{"compound": "beta-Ga2O3", "space_group": "C2/m, monoclinic", "system": "Zn_Ga-Si_Ga pair, charge +1, spin 1/2, on the Ga site with 4 O at a mean 1.84 Å and the Ga site with 4 O at a mean 1.84 Å, about C1 symmetry, nucleus: Ga with 4 O at 1.82 to 1.87 Å, 3.26 Å from the atom with the most spin", "method": "DD-PBE0 on HSE06 geometries", "net spin on the atom (in its Voronoi cell) [electrons]": -0.002}
{"compound": "monoclinic O2Zr", "space_group": "P21/c, monoclinic", "system": "C_O-C_O pair, charge +1, spin 1/2, on the O site with 3 Zr at a mean 2.09 Å and the O site with 3 Zr at a mean 2.09 Å, about C1 symmetry, nucleus: C with 1 C at 1.29 Å and 3 Zr at 2.24 to 2.69 Å, part of the defect, 1.29 Å from the atom with the most spin", "method": "r2SCAN on HSE06 geometries", "net spin on the atom (in its Voronoi cell) [electrons]": 0.233}
{"compound": "A-type La2O3", "system": "Sr_La-F_O pair, charge +1, spin 1/2, on the O site with 6 La at a mean 2.73 Å, about C1 symmetry, nucleus: La with 7 O at 2.31 to 2.81 Å, 2.81 Å from the atom with the most spin", "method": "PBEsol on HSE06 geometries", "remark": "a lower, rearranged state exists", "net spin on the atom (in its Voronoi cell) [electrons]": -0.002}
{"compound": "Si-I", "system": "Sn_Si-Pt_Si pair, charge -1, spin 1/2, about C1 symmetry, nucleus: Si with 1 Pt at 2.31 Å and 3 Si at 2.33 to 2.37 Å, 2.31 Å from the atom with the most spin", "method": "DD-PBE0 on HSE06 geometries", "remark": "sensitive to the k-mesh", "net spin on the atom (in its Voronoi cell) [electrons]": 0.155}
{"compound": "m-HfO2", "system": "Nb_Hf-F_O pair, charge -1, spin 1/2, on the O site with 3 Hf at a mean 2.08 Å, about C1 symmetry, nucleus: Hf with 6 O at 2.04 to 2.20 Å and 1 F at 2.22 Å, 3.58 Å from the atom with the most spin", "method": "DFT-HSE06", "remark": "this charge is never the stable one", "net spin on the atom (in its Voronoi cell) [electrons]": 0.001, "net d spin on the atom (in its PAW sphere) [electrons]": 0.001}
{"compound": "zinc-blende GaP", "space_group": "F-43m", "system": "Ga on P's site, charge +1, spin 3/2, about Td symmetry, nucleus: P with 4 Ga at 2.35 to 2.36 Å, 7.72 Å from the atom with the most spin, mean of 12 alike", "method": "DFT-HSE06", "remark": "the ground state is unsure", "net spin on the atom (in its Voronoi cell) [electrons]": 0.015, "net s spin on the atom (in its PAW sphere) [electrons]": 0.001, "net p spin on the atom (in its PAW sphere) [electrons]": 0.009}
{"compound": "zinc-blende Si0.5Ge0.5", "space_group": "F-43m, cubic", "system": "Ni_Si, an ordered alloy, charge -1, spin 1/2, about Cs symmetry, nucleus: Ge with 4 Si at 2.40 Å, 6.1 Å from the atom with the most spin, mean of 2 alike", "method": "DFT-HSE06", "remark": "not the lowest state that a search found; not HSE06's ground state", "net spin on the atom (in its Voronoi cell) [electrons]": 0.015, "net s spin on the atom (in its PAW sphere) [electrons]": 0.002, "net p spin on the atom (in its PAW sphere) [electrons]": 0.007, "net d spin on the atom (in its PAW sphere) [electrons]": 0.001}
{"compound": "zinc-blende InP", "system": "H_i-B_In pair, charge 0, spin 1/2, about C3v symmetry, nucleus: In with 4 P at 2.55 to 2.58 Å, 6.67 Å from the atom with the most spin, mean of 3 alike", "method": "r2SCAN on HSE06 geometries", "remark": "this charge is never the stable one", "net spin on the atom (in its Voronoi cell) [electrons]": 0.009}
{"compound": "4H-CSi", "system": "Pd_Si, 4H polytype, charge -2, spin 1, on the hexagonal site of Si, about C3v symmetry, nucleus: Pd with 4 C at 2.09 to 2.14 Å, part of the defect and with the most spin", "method": "r2SCAN on HSE06 geometries", "remark": "the ground state is unsure", "net spin on the atom (in its Voronoi cell) [electrons]": 0.720}
{"compound": "HfO4Si", "space_group": "I41/amd, tetragonal", "system": "Y_Hf-Si_Hf pair, charge 0, spin 1/2, about Cs symmetry, nucleus: Si with 4 O at 1.59 to 1.70 Å, 1.7 Å from the atom with the most spin", "method": "DD-PBE0 on HSE06 geometries", "remark": "a lower, rearranged state exists", "net spin on the atom (in its Voronoi cell) [electrons]": -0.006}
{"compound": "ZrSiO4", "space_group": "I41/amd", "system": "La on Zr's site next to Y on Zr's site, charge 0, spin 1, about C1 symmetry, nucleus: Y with 8 O at 2.20 to 2.62 Å, part of the defect, 6.04 Å from the atom with the most spin", "method": "PBEsol on HSE06 geometries", "remark": "the defect's images may have set the spin's place", "net spin on the atom (in its Voronoi cell) [electrons]": 0.000}
{"compound": "N2OSi2", "space_group": "Cmc21, orthorhombic", "system": "Al_Si-Al_Si pair, charge 0, spin 1, about C1 symmetry, nucleus: Si with 1 O at 1.61 Å and 3 N at 1.70 to 1.76 Å, 4.35 Å from the atom with the most spin", "method": "DFT-HSE06", "net spin on the atom (in its Voronoi cell) [electrons]": -0.004, "net s spin on the atom (in its PAW sphere) [electrons]": -0.003, "net p spin on the atom (in its PAW sphere) [electrons]": -0.008, "net d spin on the atom (in its PAW sphere) [electrons]": 0.001}
{"compound": "zinc-blende AsGa", "space_group": "F-43m, cubic", "system": "V_As-Mg_Ga pair, charge +1, spin 1/2, about C3v symmetry, nucleus: As with 4 Ga at 2.44 to 2.47 Å, 6.01 Å from the atom with the most spin, mean of 3 alike", "method": "r2SCAN on HSE06 geometries", "remark": "this charge is never the stable one; not fully relaxed", "net spin on the atom (in its Voronoi cell) [electrons]": 0.008}
{"compound": "low quartz (O2Si)", "system": "Cu_i-Sn_Si pair, charge +2, spin 1/2, about C1 symmetry, nucleus: Si with 4 O at 1.57 to 1.68 Å, 2.75 Å from the atom with the most spin", "method": "r2SCAN on HSE06 geometries", "net spin on the atom (in its Voronoi cell) [electrons]": -0.001}
{"compound": "rutile O2Sn", "system": "Y_Sn, charge +1, spin 1, about C2v symmetry, nucleus: Sn with 6 O at 2.04 to 2.08 Å, 4.76 Å from the atom with the most spin, mean of 4 alike", "method": "PBEsol on HSE06 geometries", "remark": "not a gapped ground state in this method", "net spin on the atom (in its Voronoi cell) [electrons]": -0.001}
{"compound": "diamond-cubic Ge", "system": "Cd_Ge, at the measured lattice, charge 0, spin 1, about C3v symmetry, nucleus: Ge with 4 Ge at 2.45 to 2.46 Å, 3.94 Å from the atom with the most spin, mean of 6 alike", "method": "PBEsol on HSE06 geometries", "remark": "probably depends on the cell's size; sensitive to the k-mesh", "net spin on the atom (in its Voronoi cell) [electrons]": 0.028}